DFT results

With transition-state theory on r²SCAN+rVV10 (no better than guessing on published processes), we obtain for the initial uptake of bis(ethylcyclopentadienyl)ruthenium with no inhibitor on bare Ta(110) versus methylated amorphous SiO2 (a model of SiOCH), with 2.8 Si-CH3 and 1.4 OH per nm² (precursor at 10 Pa) (remark: this method missed its lab check on sticking probabilities; first steps on ideal surfaces, not a film's selectivity; one patch of a glass that a learned potential made; the limits are for a further step that takes 1 s or no time; the slab may have a lower form; this approach missed its lab check on selectivity; uptake on SiOCH may be too high; uptake on Ta(110) may be too high) a lower bound on the uptake rate on Ta(110) relative to that on SiOCH at 150 °C, as log10 of 18.8 and an upper limit of log10 of the uptake rate on Ta(110) over that on SiOCH at 150 °C of 22.8.